First-principles data

Compound; Space group; System; Method; Energy relative to the unstrained structure [meV atom⁻¹]; Uniaxial stress σ (positive in tension) [GPa]
CsCl-type RbBr; Pm-3m, No. 221; +2.25% [110] uniaxial strain; SevenNet-l3i5+D3(BJ) (machine-learned potential); 1.049; 0.419
SmB5P; P4mm; +2.4% uniaxial strain along [001]; SevenNet-0 (machine-learned potential); 0.651; 0.908